First-principles data

A two-dimensional crystal of SnPtSe3S was studied in DFT (PBEsol) (remark: doubtful: it includes the strain energy of another functional's geometry), where its ΔE_mix vs. isostructural 2D SnPtS4 and 2D SnPtSe4 equals 10.43 meV per atom.